| Formula | Case | Theory | Remark | Vacuum work function [eV] |
|---|---|---|---|---|
| Mo1 S4 Zr1 | isolated sheet | DFT (PBEsol) | - | 5.57 |
| Hf1 Mo1 S4 | isolated sheet, lattice parameters set to MoReS4 values | r2SCAN meta-GGA | - | 6.20 |
| Nb1 S4 Ti1 | isolated sheet, lattice parameters set to CoNbS4 values | DFT (PBE) | - | 5.93 |
| TiSTe | sheet, +1% biaxial strain in its plane | DFT (PBEsol) | doubtful | 5.09 |
| Hf1 S2 Se2 Sn1 | isolated sheet, uniaxially strained in-plane by +3%, normal to a shortest lattice vector | PBE+SOC | doubtful | 5.76 |
| Hf1 S2 Se2 V1 | isolated sheet | DFT (PBE) | - | 5.59 |
| Ni1 Sb2 Te4 | isolated sheet, both in-plane lattice constants changed by +2% | DFT (PBEsol) | - | 4.40 |
| ordered HfS0.25Se0.25Te1.5 | isolated sheet, lattice parameters set to Mo4SSeTe6 values | r2SCAN+D3(BJ) | doubtful | 4.55 |
| ordered ZrS0.5Se1.5 | isolated sheet, lattice parameters set to Mo2SSe3 values | DFT (PBE) | - | 5.16 |
| Hf1 S4 V1 | isolated sheet, lattice parameters set to HfVSe4 values | DFT-LDA | - | 6.13 |
| VTe2 (vanadium ditelluride) | isolated sheet | revPBE | - | 4.42 |
| Ga1 Nb1 S4 | isolated sheet | DFT (PBEsol) | - | 6.07 |